Hg1 Mn1 O3 (space group R-3); DFT-PBEsol; highest spin moment of any atom 2.399 μB
Pt1 Si2 Y3 Zn3, (10-10)-oriented film, thickness t ≈ 12 Å (ordered-cell indices), La substitution at the outermost Y sites; HSE12; workfunction 2.53 eV